{"compound": "tetragonal CoNiAg4", "space_group": "P4/mmm", "system": "on the lattice of CoNiCu4", "method": "DFT (PBEsol)", "net magnetic moment [μB/atom]": 0.2}
{"compound": "tetragonal Sr5CaSn2O2", "space_group": "I4/mmm", "method": "DFT (LDA)", "transverse speed of sound in a polycrystal [km/s]": 2.939, "elastic Debye temperature [K]": 331.8}